We ran transition-state theory on rev-vdW-DF2//r²SCAN+rVV10 on tricarbonyl(trimethylenemethane)ruthenium adsorbed on a full inhibitor layer of benzaldehyde (bound by benzaldehyde → C7H5O* + ½ H2; 2.5 per nm²) on clean Ru(0001) (1.57 nm² periodic slab model) (remark: not checked against measurements; with estimated vibrations) and found that its Arrhenius parameter Ea of molecular desorption at 250 °C is 0.50 eV, its decadic logarithm of the molecular desorption rate constant in s⁻¹ at 150 °C is 11.6 and its decadic logarithm of the molecular desorption rate constant in s⁻¹ at 250 °C is 12.7.
We ran transition-state theory on ωB97M-V//r²SCAN+rVV10 on H2 adsorbed on amorphous SiO2 with 4.1 OH per nm², carrying the product of O-H* + Ru(dmpd)2 → O-Ru(dmpd)* + Hdmpd (1.45 nm² periodic slab model) (remark: not checked against measurements; one patch of a glass that a learned potential made; the precursor's own reaction is doubtful; the slab has a lower form) and found that its Arrhenius parameter Ea of molecular desorption at 250 °C is 0.51 eV, its decadic logarithm of the molecular desorption rate constant in s⁻¹ at 150 °C is 9.4, its decadic logarithm of the molecular desorption rate constant in s⁻¹ at 250 °C is 10.6, its decadic logarithm of the molecular desorption rate constant in s⁻¹ at 350 °C is 11.4 and its decadic logarithm of the molecular desorption rate constant in s⁻¹ at 450 °C is 11.9.
We ran transition-state theory on optB88-vdW//r²SCAN+rVV10 on HfCl4 adsorbed on a full inhibitor layer of ethanethiol (bound by EtSH + OH* → C2H5S* + H2O; 3.3 per nm²), less one molecule per cell, on amorphous HfO2 with 6.7 OH per nm² (1.19 nm² cell) (remark: not checked against measurements; one patch of a glass that a learned potential made; with estimated vibrations) and found that its Arrhenius parameter Ea of molecular desorption at 250 °C is 1.95 eV, its decadic logarithm of the molecular desorption rate constant in s⁻¹ at 150 °C is -5.1, its decadic logarithm of the molecular desorption rate constant in s⁻¹ at 250 °C is -0.6 and its decadic logarithm of the molecular desorption rate constant in s⁻¹ at 350 °C is 2.4.
When H2 adsorbed on amorphous Al2O3 with 7.2 OH per nm², carrying the product of Mo(cht)(CO)3 → Mo(cht)(CO)2* + CO (1.11 nm² periodic slab model) is calculated with transition-state theory on HSE06-D3(BJ)//r²SCAN+rVV10 (remark: not checked against measurements; one patch of a glass that a learned potential made; the slab has a lower form), the Arrhenius parameter Ea of molecular desorption at 250 °C is 0.06 eV, the decadic logarithm of the molecular desorption rate constant in s⁻¹ at 150 °C is 12.6, the decadic logarithm of the molecular desorption rate constant in s⁻¹ at 250 °C is 12.7, the decadic logarithm of the molecular desorption rate constant in s⁻¹ at 350 °C is 12.8 and the decadic logarithm of the molecular desorption rate constant in s⁻¹ at 450 °C is 12.9.
We ran transition-state theory on r²SCAN+rVV10 on MoO2Br2 adsorbed on TiN(111) + 1 ML O (next-layer N sites) + 1/3 ML H (on O) (0.93 nm² periodic slab model) (remark: not checked against measurements; crowded by its periodic images; the adsorbed molecule is an ion) and found that its Arrhenius parameter Ea of molecular desorption at 250 °C is 1.25 eV, its log10(A_des / s⁻¹) for molecular desorption at 250 °C is 17.6, its decadic logarithm of the molecular desorption rate constant in s⁻¹ at 150 °C is 2.7, its decadic logarithm of the molecular desorption rate constant in s⁻¹ at 250 °C is 5.6, its decadic logarithm of the molecular desorption rate constant in s⁻¹ at 350 °C is 7.5 and its decadic logarithm of the molecular desorption rate constant in s⁻¹ at 450 °C is 8.8.
When bis(ethylbenzene)molybdenum adsorbed on a full inhibitor layer of aniline (bound by aniline → C6H6N* + ½ H2; 2.6 per nm²) on clean Mo(110) (1.54 nm² periodic slab model) is calculated with transition-state theory on optB88-vdW//r²SCAN+rVV10 (remark: not checked against measurements; a structure isn't fully relaxed; with estimated vibrations), the Arrhenius parameter Ea of molecular desorption at 250 °C is 0.98 eV, the decadic logarithm of the molecular desorption rate constant in s⁻¹ at 150 °C is 6.7, the decadic logarithm of the molecular desorption rate constant in s⁻¹ at 250 °C is 9.0 and the decadic logarithm of the molecular desorption rate constant in s⁻¹ at 350 °C is 10.5.
We ran transition-state theory on optB88-vdW//r²SCAN+rVV10 on bis(ethylcyclopentadienyl)ruthenium adsorbed on a full inhibitor layer of pyridine (bound by pyridine → C5H4N* + ½ H2; 4.7 per nm²), less one molecule per cell, on clean W(110) (1.48 nm² periodic slab model) (remark: not checked against measurements; with estimated vibrations) and found that its Arrhenius parameter Ea of molecular desorption at 250 °C is 1.05 eV, its decadic logarithm of the molecular desorption rate constant in s⁻¹ at 150 °C is 5.7, its decadic logarithm of the molecular desorption rate constant in s⁻¹ at 250 °C is 8.1 and its decadic logarithm of the molecular desorption rate constant in s⁻¹ at 350 °C is 9.7.
When MoF6 adsorbed on bare Cu(111) (0.88 nm² cell) is calculated with transition-state theory on rev-vdW-DF2//r²SCAN+rVV10 (remark: this method missed its lab check on desorption), the Arrhenius parameter Ea of molecular desorption at 250 °C is 0.73 eV, the decadic logarithm of the molecular desorption rate constant in s⁻¹ at 150 °C is 6.7, the decadic logarithm of the molecular desorption rate constant in s⁻¹ at 250 °C is 8.4, the decadic logarithm of the molecular desorption rate constant in s⁻¹ at 350 °C is 9.5 and the decadic logarithm of the molecular desorption rate constant in s⁻¹ at 450 °C is 10.3.
When tricarbonyl(cycloheptatriene)molybdenum adsorbed on a full inhibitor layer of butanal (bound by butanal → C4H8O*; 0.9 per nm²) on non-crystalline Si3N4 with 4.3 surface NH2 and 4.3 surface NH per square nanometer (1.16 nm² periodic slab model) is calculated with transition-state theory on rev-vdW-DF2//r²SCAN+rVV10 (remark: not checked against measurements; one patch of a glass that a learned potential made; the slab has a lower form; with estimated vibrations), the Arrhenius parameter Ea of molecular desorption at 250 °C is 0.70 eV, the decadic logarithm of the molecular desorption rate constant in s⁻¹ at 150 °C is 9.5, the decadic logarithm of the molecular desorption rate constant in s⁻¹ at 250 °C is 11.2 and the decadic logarithm of the molecular desorption rate constant in s⁻¹ at 350 °C is 12.2.
When (cyclopentadienyl)trimethoxohafnium adsorbed on amorphous MoO3 with 4.1 OH/nm² (model of the native oxide on Mo) (1.46 nm² periodic slab model) is calculated with transition-state theory on rev-vdW-DF2//r²SCAN+rVV10 (remark: not checked against measurements; includes a rearrangement of the surface; one patch of a glass that a learned potential made), the Arrhenius parameter Ea of molecular desorption at 250 °C is 1.61 eV, the decadic logarithm of the molecular desorption rate constant in s⁻¹ at 150 °C is 3.3, the decadic logarithm of the molecular desorption rate constant in s⁻¹ at 250 °C is 6.9, the decadic logarithm of the molecular desorption rate constant in s⁻¹ at 350 °C is 9.4 and the decadic logarithm of the molecular desorption rate constant in s⁻¹ at 450 °C is 11.2.
We ran transition-state theory on optB88-vdW//r²SCAN+rVV10 on methoxo(methyl)bis(methylcyclopentadienyl)hafnium adsorbed on W native oxide, modeled as a-WO3 with 4.1 OH/nm² (1.46 nm² periodic slab model) (remark: not checked against measurements; one patch of a glass that a learned potential made) and found that its Arrhenius parameter Ea of molecular desorption at 250 °C is 1.39 eV, its decadic logarithm of the molecular desorption rate constant in s⁻¹ at 150 °C is 4.6, its decadic logarithm of the molecular desorption rate constant in s⁻¹ at 250 °C is 7.8, its decadic logarithm of the molecular desorption rate constant in s⁻¹ at 350 °C is 9.9 and its decadic logarithm of the molecular desorption rate constant in s⁻¹ at 450 °C is 11.4.
We ran transition-state theory on rev-vdW-DF2//r²SCAN+rVV10 on MoO2Cl2 adsorbed on a full inhibitor layer of (dimethylamino)trimethylsilane (bound by SiMe3(NMe2) → SiC5H14N* + ½ H2; 1.8 per nm²), less one molecule per cell, on clean Pt(111) (1.67 nm² periodic slab model) (remark: not checked against measurements; with estimated vibrations) and found that its Arrhenius parameter Ea of molecular desorption at 400 °C is 1.07 eV, its decadic logarithm of the molecular desorption rate constant in s⁻¹ at 250 °C is 7.0, its decadic logarithm of the molecular desorption rate constant in s⁻¹ at 400 °C is 9.3 and its decadic logarithm of the molecular desorption rate constant in s⁻¹ at 550 °C is 10.8.